[r2SCAN] Au12Zn6In in R-3: E_form = -0.17 eV/atom
[r2SCAN] PbLu2S4 (lead lutetium sulfide) in Pnma: E_form = -1.86 eV/atom